Computed values

Q: What does DFT-LDA give for Nb1 Se10 V3 in P1, triclinic (remark: doubtful: it includes the strain energy of another functional's geometry)?
A: The Nb₂Se₅–V₂Se₅ mixing energy (C2/c endmembers as reference) is -5.994 meV per atom.

Q: What does DFT-LDA give for NbVSe5 in C2 (remark: doubtful: it includes the strain energy of another functional's geometry)?
A: The Nb₂Se₅–V₂Se₅ mixing energy (C2/c endmembers as reference) is 0.615 meV per atom.